Simulation summary

SnMgO2, sheet
functional: PBE0@PBE
theoretical direct gap E_g,dir: 3.823 eV

MoTiS4 in Cmmm, lattice fixed to that of MoZrS4
functional: DFT-PBE
DOS within ~0.2 eV of E_F: 0.839 states/eV per atom

Ti2Mo3Ni in P3m1, pressure: 10 GPa
functional: DFT-PBEsol
volume change: -4.520 %

Nb7MoN8 in Pmm2
functional: DFT (r2SCAN)
cell parameter a: 2.959 Å
b-axis lattice constant: 11.17 Å
c-axis length: 5.118 Å
ρ: 8.422 g/cm^3
average nearest-neighbor distance: 2.195 Å
minimum first-shell coordination distance d_min of N: 2.177 Å

hexagonal soda ash
functional: PBE+D3(BJ)
remark: doubtful
directionally averaged hole effective mass (harmonic mean): 2.056 m0

chromium orthovanadate in P-42_1m
functional: PBEsol+U
net magnetic moment μ: 0.5 μB per atom

Hf2N2O in Cmc2_1
functional: DFT-PBE
enthalpy of formation: -2.2 eV/atom

GaB3N2P2 in R3m
functional: GFN1-xTB (tight binding)
theoretical direct gap E_g,dir: 0.620 eV